First-principles data

Crystal, Space group, Theory, Remark, Result
NiPd4In5, "P4/mmm, tetragonal", DFT-r2SCAN, -, stiffness matrix element C11 158 GPa; stiffness matrix element C12 120 GPa; stiffness matrix element C13 125 GPa; stiffness matrix element C33 157 GPa; stiffness matrix element C44 59.5 GPa; stiffness matrix element C66 57.5 GPa
C15H14BrNO4, P1, r2SCAN+rVV10, -, "theoretical smallest direct band-gap energy Eg,dir 4.60 eV"
Mn2FeZn, "P4mm, tetragonal", DFT-r2SCAN, "metallic, and in good metals electrons carry most of the heat", Pugh's ratio B/G 1.41; compressional wave velocity 4.97 km/s; shear sound velocity 3.00 km/s; Debye velocity 3.31 km/s; Debye characteristic temperature 414 K; minimal lattice thermal conductivity (k_min) 1.1 W/m-K
LaNi4ZnGa2, "R-3m, rhombohedral", DFT-r2SCAN, -, EFG Vzz (La) -16.5 ×10²¹ V/m²; quadrupole asymmetry parameter for lanthanum 0.00; abs(CQ) for La 82.2 MHz; highest zero-field quadrupole resonance frequency of the La nuclei 17.6 MHz; EFG Vzz (Zn) 0.26 ×10²¹ V/m²; quadrupole asymmetry parameter for zinc 0.00
Ba2CaPd4Bi3, P-4m2, r2SCAN+rVV10, -, abs(CQ) for Ca 3.38 MHz; highest zero-field quadrupole resonance frequency of the Ca nuclei 0.723 MHz
CoRh3Zn2, P4/mmm, DFT-r2SCAN, -, Fermi-level density of states 0.46 per eV per atom
TaMo5, "C2/m, monoclinic", DFT-r2SCAN, -, shortest Mo–Mo bond length 2.70 Å; nearest-neighbour bond length d(Ta–Mo) 2.77 Å
Na3Mn2SbO6, "C2/m, monoclinic", r2SCAN+U, -, stiffness matrix element C11 213 GPa; stiffness matrix element C12 83.9 GPa; stiffness matrix element C13 41.5 GPa; stiffness matrix element C22 219 GPa; stiffness matrix element C23 39.4 GPa; stiffness matrix element C33 167 GPa